With GW (G₀W₀@r²SCAN), we obtain for Pb6Sn2Te3SSe4 (#8) a calculated bandgap energy of 0.63 eV. With DFT (PBEsol), we obtain for a (11-20)-oriented surface of LiBa2AgP2 (#187) (slab thickness = 8.9 Å) a calculated bandgap energy of 0.78 eV. Calculations on NaMgSb (#129) with DFT-LDA yield a calculated bandgap energy of 0.99 eV. With DFT (PBEsol), we obtain for a (010)-oriented surface of HfAuN (#59) (slab thickness = 10.1 Å) a calculated bandgap energy of 0.00 eV.